DFT results

When a vacancy of Si in diamond cubic Si [Fd-3m] (charge -1, spin 1/2, about C2v symmetry, nucleus: Si with 3 Si at 2.35 to 2.40 Å, with the most spin, mean of 2 alike) is calculated with hybrid DFT (HSE06) (remark: not the lowest state that a search found; the ground state is unsure; the isotropic part lacks core polarization), the ²⁹Si HFC A$_{xx}$ (principal value of smallest magnitude) is -343 MHz, the intermediate-magnitude principal value of the ²⁹Si hyperfine tensor is -347 MHz and the ²⁹Si principal hyperfine coupling constant of largest magnitude is -420 MHz.